| Compound | Space group | Theory | Energy of formation [eV/atom] |
|---|---|---|---|
| MgAlInS₄ | P222, no. 16 | vdW-DF | -1.2 |